First-principles data

| formula | case | method | remark | IR intensity per cell summed over both in-plane directions [km/mol] |
|---|---|---|---|---|
| α-cristobalite SiO2(101) with 4.9 single silanols per nm² | band of the Si-O stretch of OH bonded to Si (the higher in wavenumber of 2 such; one mode per cell) at the reacting site before the step Zn-O-H* + Hf(NMe2)4 → Zn-O-Hf(NMe2)3* + HNMe2 (earlier: ZnMe2 binds at O-H and loses Me as CH4, then H2O replaces the grafted group's Me with OH, releasing CH4), 1.6 nm² cell | DFT-PBEsol | not checked against measurements; rough, from few k-points | 130 |